Computed values

[r2SCAN+rVV10] coherently strained 2 ML Nb overlayer on Ta(110) (remark: the added element's arrangement is assumed): d-band centre of top-layer Nb relative to the Fermi level = 0.97 eV
[r2SCAN+rVV10] Nb(110) single-crystal surface: d-band centre of top-layer Nb relative to the Fermi level = 0.98 eV